DFT results

* 6-atom molybdenum cluster supported on monolayer PtSe2 in the 1T phase: r²SCAN+rVV10 (remark: this method missed its lab check; reactions weren't searched for, so a lower one may exist) energy of the surface-bond-breaking configuration relative to the lowest-energy intact configuration -9.55 eV
* single Al vacancy at the Al-terminated (111) surface of C15 Al2Sc, ideal cut, lowest-energy termination: r²SCAN + transition-state theory with r²SCAN vibrations (remark: this method missed its lab check on pure metals' adatoms) log10[D_defect (cm²/s)] at T = 300 °C -7.2, log10 of the surface mass-transport diffusivity δD (cm³/s) at 100 °C, stoichiometric crystal -30.7, log10 of the surface mass-transport diffusivity δD (cm³/s) at 300 °C, stoichiometric crystal -23.0, log10 of the surface mass-transport diffusivity δD (cm³/s) at 400 °C, stoichiometric crystal -20.9
* e + RuO2H → H + RuO2+ + 2e (dissociative ionization, gas phase): PBE0-D3(BJ)//ωB97X-D3(BJ) (remark: not checked against measurements) 0 K thermochemical threshold energy 12.51 eV
* clean (110)-oriented NiAl surface, C atom (bonded to 2 H, C and Ga; C-C 1.52 Å, C-Ga 1.99 Å) of intact adsorbed GaEt3, coverage 1.08 per nm²: r²SCAN+rVV10 (remark: at best metastable, as a reacted form is lower) smallest bond length d(C–H) 1.09 Å, largest bonded C–H distance 1.10 Å, height h above the top non-H atom of the adsorbate-free slab 3.5 Å
* Si22C22O33H66 model of organosilicate glass (SiCOH) with a methyl-to-silicon ratio of 1, reaction Si-CH3 + HCl → Si-Cl + CH4 of one molecule with one Si-CH3 bond, at one 1.84 Å bond picked for a low transition state, with the attacked Si bonded to 3 O and 1 C, and the leaving C to 3 H and 1 Si at angles of 111°, 111° and 112° to the bond: PBE0-D3(BJ) on r²SCAN+rVV10 geometries (remark: the same calculation in r2SCAN+rVV10 missed its lab check on reaction energies; the glass is a bond-switching model) overall reaction energy from the separated molecule and glass to the reacted glass and gaseous by-product (negative if exothermic) -0.97 eV
* amorphous Si30B8O72 (borosilicate glass, 4 B : 15 Si), reaction Si-O + HF → Si-F + H-O of one molecule with one Si-O bond, at one 1.61 Å bond picked as typical, with the attacked Si bonded to 4 O, and the leaving O to 2 Si at an angle of 148° to the bond: r²SCAN+rVV10 (remark: this method missed its lab check on reaction energies; the glass is a bond-switching model) ΔG_rxn (25 °C, each gas at 1 bar) 0.70 eV, ΔG_rxn (400 °C, each gas at 1 bar) 1.26 eV, ΔG_rxn (900 °C, each gas at 1 bar) 1.99 eV
* cubic Rh (Fm-3m), hop of a single Co impurity into an adjacent Rh vacancy, 2.69 Å jump with fractional vector 0, 0.5, 0.5: DFT (PBEsol) (remark: not checked against measurements) migration barrier 1.43 eV
* the aqueous reaction HF + SiH(NH2)2(SiH3) → SiHF(NH2)2 + SiH4, undissociated molecules at 1 mol/L in pure water, no explicit solvent: LC-ωPBE-D3(BJ)/SMD//B3LYP-D4 (remark: checked against only a few measurements; the continuum hydrates HF too weakly) G(products) − G(reactants) at 25 °C -153.9 kJ mol⁻¹
* β-Si3N4(0001) with surface group densities of 6.0 nm⁻² (OH) and 6.0 nm⁻² (NH), (cyclopentadienyl)trimethoxohafnium adsorbed, 1.50 nm² cell: transition-state theory on rev-vdW-DF2//r²SCAN+rVV10 (remark: not checked against measurements; the slab has a lower form) activation energy for molecular desorption from the Arrhenius equation at 250 °C 0.96 eV, log10 of the first-order rate constant for molecular desorption in s⁻¹ at 150 °C 10.4, log10 of the first-order rate constant for molecular desorption in s⁻¹ at 250 °C 12.6
* orthorhombic NiSi (nickel silicide) (Pnma), site-exchange disorder, long-range order parameter 0.90, where 1 is ordered and 0 random: DFT (PBEsol) shortest Ni–Ni distance 2.34 Å, d_min(Ni–Si) 2.19 Å, shortest Si–Si distance 2.36 Å
* gas-phase ion-pair dissociation e⁻ + GeCl2(C2H4) → GeCl(C2H4)⁺ + Cl⁻ + e⁻: B2GP-PLYP-D3(BJ)//ωB97X-D3(BJ) (remark: not checked against measurements) 0 K thermochemical threshold energy 7.14 eV
* ZnO (zinc oxide), fluorine–nitrogen complex (F_O–N_O), charge +1, spin 1/2, about Cs symmetry, nucleus: O with 4 Zn at 1.93 to 1.98 Å, 3.21 Å from the atom with the most spin, mean of 2 alike: DD-PBE0 on HSE06 geometries Fermi contact hyperfine coupling a_iso of ¹⁷O -1.39 MHz, b(¹⁷O) in A∥ = a + 2b -1.80 MHz, e²qQ/h for ¹⁷O -0.56 MHz, local spin population from Voronoi analysis 0.008 electrons
* MgO (magnesium oxide), phosphorus replacing magnesium, charge +3: DFT (r2SCAN) P displacement from the ideal lattice site 0.00 Å
* conversion of adsorbed WOF4 and adsorbed SiCl3 into adsorbed WOF3 and adsorbed SiCl3F on Si-terminated tetragonal WSi2(112): rev-vdW-DF2 (remark: this method puts whole depositions too far uphill) reaction energy for separately adsorbed reactants and products -1.12 eV
* hydroxylated m-HfO2(-111), OH_t = 2.3 nm⁻² and OH_br = 2.3 nm⁻² (t = terminal, br = bridging), reaction O-H* + SiPh(OMe)3 → O-SiPh(OMe)2* + MeOH (first ligand exchange), 1.31 nm² cell: ωB97M-V//r²SCAN+rVV10 (remark: not checked against measurements) pre-reaction adsorption energy, negative when bound -2.52 eV, E_rxn (separated products vs. separated reactants) -2.18 eV, energy change from separated reactants to products still adsorbed on the surface -3.39 eV, desorption energy of the gaseous product 1.21 eV
* alpha-Al2O3, interstitial carbon atom, charge +3, spin 1/2, about C1 symmetry, nucleus: O with 1 C at 1.37 Å and 3 Al at 1.95 to 2.24 Å, 1.37 Å from the atom with the most spin: r²SCAN on HSE06 geometries (remark: a lower, rearranged state exists; in a test radical the isotropic part was over 25% off the all-electron value) Fermi contact hyperfine coupling a_iso of ¹⁷O -32.4 MHz, b(¹⁷O) in A∥ = a + 2b -14.5 MHz
* 3C-SiC (F-43m), B on Si's site, 3C polytype, charge 0, spin 1/2, about C3v symmetry, nucleus: Si with 4 C at 1.88 to 1.91 Å, 4.9 Å from the atom with the most spin, mean of 3 alike: r²SCAN on HSE06 geometries (remark: the isotropic part lacks core polarization) Si-29 contact hyperfine constant -4.82 MHz, ²⁹Si anisotropic hyperfine parameter b (with A∥ = a + 2b) -2.33 MHz
* Ga2O3 (amorphous), Ga atom (with a share of the trapped electrons; neighbours O at 1.94, 1.96, 2.00 and 2.28 Å; nearest metal Ga at 2.54 Å; 1.53 Å from the defect) at an O vacancy (charge 0; the missing O was bonded to 3 Ga; nearest metals Ga at 1.5 Å, Ga at 1.7 Å, Ga at 2.0 Å, Ga at 2.8 Å and Ga at 3.1 Å): DFT (r2SCAN) (remark: a learned potential made the glass) change in s-orbital occupation in the atomic sphere relative to the same atom in the defect-free structure 0.12
* HfZrO4 (Pc), C on O's site next to interstitial H, polar orthorhombic phase, Hf and Zr in alternate (001) planes, charge +3, on the O site with 2 Zr at 2.04 to 2.16 Å and 1 Hf at 2.13 Å, atom: O with 1 C at 1.45 Å, 2 Zr at 2.20 to 2.28 Å and 1 Hf at 2.36 Å, 1.4 Å from the defect: HSE06 ΔSCF on r²SCAN geometries (remark: such values missed their lab check) O 1s core-level shift relative to the same site in the perfect crystal 2.76 eV, O 1s binding energy minus its site-averaged value in the defect-free lattice 2.52 eV
* cleavage of the Si-N bond in Si(NHSiH3)(NH2)2-NHSiH3 (a Si3N4 model cluster) by aqueous F⁻, 3 further explicit waters, etchant at 1 mol/L, associative path: ωB97M-V/C-PCM//B3LYP-D4 (remark: this method missed its lab check; in ωB97M-V/SMD it lies below a neighboring minimum, so is no barrier from that side) Gibbs free energy of the second transition state (H transfer) relative to the separated reactants at 25 °C 70.5 kJ mol⁻¹
* Ru(0001) with a terrace Cl coverage of 4.0 nm⁻², etch step *RuO2 + *Cl → RuO2Cl(g) (the Ru is an adatom, and takes Cl from the terrace), 1.01 nm² cell: RPBE//r²SCAN+rVV10 (remark: not checked against measurements; a higher saddle may lie on the way) Ea 0.43 eV, backward barrier from the adsorbed product state 0.17 eV
* loss of one H atom from adsorbed CH3OH to the surface, forming CH3O* and H*, on Si-terminated NbSi2(10-12): RPBE//rev-vdW-DF2 (remark: not checked against measurements) reaction energy for separately adsorbed reactants and products -1.08 eV
* gas-phase dissociation GeH2(py)⁺ → GeH2⁺ (as loosely held pieces) + pyridine, py: pyridine: ωB97M-V//ωB97X-D3(BJ) (remark: not checked against measurements) energy of dissociation at 0 K 2.96 eV
* tetragonal (P42/nmc) Hf0.5Zr0.5O2 with Er on 6.25% of the cation sites and compensating vacancies on 1.56% of the O sites, stress-free, one quasi-random Hf15Zr15Er2O63 cell: DFT (r2SCAN) (remark: not checked against measurements) mean optical dielectric constant 4.86